r²SCANh, of the electrons alone, at long wavelengths predicts that MgSnAsP in Cc has a birefringence magnitude of 0.106 and a refractive index of 2.889.
HSE06 hybrid DFT predicts that double perovskite strontium yttrium tantalate has a formation energy per atom of -3.3 eV/atom.
r2SCAN meta-GGA predicts that PrHfSbO6 in P312 has a lattice thermal conductivity along the most conductive direction at 300 K (BTE, r2SCAN) of 6.93 W/mK.
r2SCAN meta-GGA predicts that MgTeO4 in P2_1/c has a shear modulus of 96 GPa and a Young's modulus of elasticity of 238 GPa.
r²SCAN+U predicts that antipovite (Cu5O2(PO4)2) has a net magnetization of 0.0 μB per atom.
r²SCAN, of the electrons alone, at long wavelengths predicts that Bi2TeS2 in R3m has a birefringence magnitude of 0.939 and a refractive index of 3.872.
r²SCAN+rVV10 gives Na2Zr(OH)6 in P-3 a computed band gap of 5.7 eV.
r²SCAN+U gives MgCoTi(PO4)3 in R3c a net magnetization of 0.0 μB per atom.
r²SCAN+rVV10 gives LiSn in Fd-3m a density of 4.58 g/cc, a formation energy with respect to competing phases of 189 meV/atom, a cohesive energy per atom of 2.70 eV/atom and a Fermi-level density of states of 0.30 per eV per atom.
r2SCAN meta-GGA predicts that ScSbTe3 in Pnma has a r2SCAN electronic dielectric constant of 12.81.
r2SCAN meta-GGA gives ZnTiNb2O8 in P2 a computed band gap of 3.0 eV.
r2SCAN meta-GGA gives KIrSe2 in R-3m a formation energy per atom of -0.8 eV/atom.
r2SCAN meta-GGA predicts that Y3ScS6 in R3 has a density of 3.45 g/cc, a formation energy with respect to competing phases of 37 meV/atom and a cohesive energy per atom of 5.73 eV/atom.
r2SCAN meta-GGA gives Ti5ON4 in Immm a computed band gap of 0.0 eV.
RPBE predicts that the MgAu2 (131) surface in Cmcm (remark: on (131), next to Au) has an activation barrier E_a for dissociating gaseous H2 on the surface, calculated with the RPBE functional of 1.02 eV and a H2 dissociation TS energy (RPBE) of 1.02 eV.
r²SCAN+rVV10 predicts that ZrCu2Zn3 in P6/mmm has a shear modulus of 75 GPa and a Young's modulus of elasticity of 190 GPa.
HSE06 hybrid DFT predicts that RaGe4O9 in P321 has a computed band gap of 5.0 eV.
r2SCAN meta-GGA predicts that CsAu2In2 in C2/m (remark: with spin-orbit coupling) has a formation energy with respect to competing phases of 41 meV/atom.
Experimentally, CuAlGeS4 (tetragonal) has a density of 3.4 g/cm³ (calculated from lattice parameters, X-ray). r²SCAN+rVV10 predicts that CuAlGeS4 in I-4 has a density of 3.50 g/cc, a formation energy with respect to competing phases of -5 meV/atom and a cohesive energy per atom of 4.19 eV/atom.
AMSET (r²SCAN's bands fitted to HSE06's, with spin-orbit coupling) gives Ba5Ce4ZrO15 in C2/m a relative contribution of polar optical phonons to hole scattering in the pure crystal at 300 K of 99 %, a p-type power factor anisotropy at 300 K (AMSET, best-axis peak over worst-axis value at the same doping) of 5.8, a (S²σ)_max for hole doping along the highest-PF axis (AMSET, T = 300 K) of 8.3 μW/(cm K²), an AMSET electrical conductivity at 300 K for a hole concentration of 10¹⁹ cm⁻³ of 6 S/cm and a hole mobility at p = 10¹⁹ cm⁻³ and 300 K (AMSET) of 4 cm² V⁻¹ s⁻¹.
r²SCAN+rVV10 predicts that Ga2SiSe in I-42d has a computed smallest direct gap of 1.54 eV.
r²SCAN, for the best-conducting or the mean polarisation gives Mn5Ga in Cmmm (remark: above a zero of ε1 at 1.69 eV that is too damped to count) a lowest plasmon energy ħω_p (highest-conductivity or averaged polarization) of 14.18 eV.
G₀W₀@r²SCAN gives NaCaPt4 in F-43m an excited-electron lifetime at 2 eV from one-shot GW of 7.2 fs, an inelastic mean free path (IMFP) of 2 eV electrons from G₀W₀ of 3.8 nm, an inelastic mean free path (IMFP) of 5 eV electrons from G₀W₀ of 0.7 nm, a G0W0 quasiparticle lifetime of holes 2 eV below the Fermi level of 5.3 fs and a hot-hole inelastic mean free path λ_h at 2 eV from one-shot GW of 1.8 nm.
Boltzmann equation in r²SCAN predicts that MnCo5Ga4 in P4/mmm (temperature: 300) (remark: without scattering by electrons or spins; metallic, and in good metals electrons carry most of the heat; the lattice part leaves out scattering by electrons, so may be too high) has an orientation-averaged phonon thermal conductivity at 300 K from r²SCAN Boltzmann transport calculations of 17.64 W/mK, a lowest directional κ_L at 300 K (r2SCAN, phonon BTE) of 14.20 W/mK and a highest-to-lowest directional ratio of lattice thermal conductivity κ_l at 300 K obtained by solving the BTE with r2SCAN force constants of 1.36.
DFT (PBEsol) gives Co24Pt5 in I-43m a density of 12.09 g/cc, a formation energy with respect to competing phases of 46 meV/atom and a Fermi-level density of states of 1.04 per eV per atom.
AMSET without the carriers' screening of phonons (r²SCAN's bands fitted to HSE06's, with spin-orbit coupling) predicts that GaAlAsP in R3m has a μ_p at 600 K from AMSET of 66 cm² V⁻¹ s⁻¹, an AMSET power factor S²σ at optimal hole doping at 600 K of 31.6 μW/(cm K²), an AMSET thermopower at 600 K for 10¹⁹ cm⁻³ hole doping of 391 μV/K, a p-type zT_max at 600 K for an assumed κ_lat of 0.89, a μ_h (AMSET, 600 K, second-best axis) of 79 cm² V⁻¹ s⁻¹ and a 1/τ_POP (holes, pure crystal, 600 K) of 41.5 per ps.
phonons alone in PBEsol, at 300 K predicts that Hf2B3 in Cmcm has an electron MFP at 300 K of 10.2 nm.
Experiment gives SrAl4O7 (C2/c) an optical gap of 5.11 eV (powder, doped with 15% Dy3+, combustion synthesis, UV absorption). DD-r²SCANH with spin-orbit coupling predicts that strontium dialuminate in C2/c has a computed band gap of 7.8 eV.
at 0 K, r²SCAN gives chalcopyrite magnesium silicon arsenide a maximum clamped Pockels coefficient r^S of 3.14 pm/V, a maximum ratio of clamped n³r to the dielectric constant in the field direction of 7.44 pm/V and a n³r^S in the optimum orientation of 80.5 pm/V.
r2SCAN meta-GGA predicts that the NbVP (001) surface in Pnma has a surface formation energy of 2.5 J/m².
r2SCAN meta-GGA gives Ba2SnSe3F2 in Pnma a density of 5.35 g/cc, a formation energy with respect to competing phases of -50 meV/atom and a cohesive energy per atom of 4.49 eV/atom.
PBEsol, with HSE06's band energies predicts that RbErO2 in R-3m has a μ(m*_DOS/m_0)^(3/2) for electrons of 72 cm² V⁻¹ s⁻¹ and an electron mobility μ_n parallel to c (tetragonal, trigonal or hexagonal symmetry) of 40 cm² V⁻¹ s⁻¹.